Computed values

r2SCAN predicts that the Ca-Cd-Pb compound CaCdPb [P-62m] has a volume of 27.8 Å³/atom.

r2SCAN predicts that copper tantalum sulfide (Cu3Ta22S36) [Cm] has a volume of 18.2 Å³/atom.

r2SCAN predicts that sodium palladium hydride (NaPd2H2) [I4/mmm] has a volume of 13.8 Å³/atom.

r2SCAN gives LaMgGa3O7 [Cmm2] a volume of 13.4 Å³/atom.

r²SCAN+rVV10 predicts that Si2Se [Cmcm] has a volume of 22.8 Å³/atom.

r²SCAN+U gives zinc nickel palladium oxide (Zn7Ni8PdO16) [R-3m] a volume of 9.6 Å³/atom.

r2SCAN gives hafnium manganese nitride (Hf3MnN) [Cmcm] a volume of 16.4 Å³/atom.

r²SCAN+rVV10 gives BaBr4 [P-1] a volume of 32.8 Å³/atom.

HSE06 gives strontium scandium gallium oxide (Sr2ScGaO5) [Ima2] a volume of 14.2 Å³/atom.

r2SCAN gives CaAl2Sb2O7 [R32] a volume of 15.2 Å³/atom.

r²SCAN+rVV10 gives Rb2Zn3SiAs4 [Ibam] a volume of 23.9 Å³/atom.

r2SCAN predicts that UFeGa [P-62m] has a volume of 17.2 Å³/atom.